Within DFT (PBEsol), a magnesium-for-scandium substitution (Mg_Sc) (site 2 of 3) in Sc5PtAu4 (P4/mmm, #123) (1 out of 20) is found to have a ΔE_sub of 0.28 eV.
Within DFT-LDA, a gallium-for-tin substitution (Ga_Sn) in Cs2SnCl2At2 (I4/mmm, #139) (1 out of 5) is found to have a ΔE_sub of 0.20 eV.
A beryllium-for-platinum substitution (Be_Pt) in PtTe (R-3m, #166) (1 out of 14) was studied in TM (remark: doubtful: it includes the strain energy of another functional's geometry), where its ΔE_sub equals 1.18 eV.
A tellurium-for-sulfur substitution (Te_S) in Nb5S4 (I4/m, #87) (1 out of 12) was studied in WC (remark: doubtful: it includes the strain energy of another functional's geometry), where its ΔE_sub equals 1.71 eV.
As substituting for Si in Cr4Al13Si4 (I-4m2) (1 in 8) was studied in DFT (PBEsol), where its ΔE_sub equals 0.23 eV.
An aluminum-for-scandium substitution (Al_Sc) (4-fold site) in Sc5AgSe8 (I-4m2, #119) (1 out of 10) was studied in PET-OMAD-S+D3(BJ) (machine-learned potential), where its ΔE_sub equals 1.64 eV.
A copper-for-silicon substitution (Cu_Si) in eta-Fe5Si3 (1 out of 12) was studied in DFT (PBEsol), where its ΔE_sub equals 2.42 eV.
Within r2SCAN+SOC, a tungsten-for-bismuth substitution (W_Bi) in Pd3Bi2S2 (I213, #199) (1 out of 8) (remark: doubtful: it includes the strain energy of another functional's geometry) is found to have a ΔE_sub of 3.47 eV.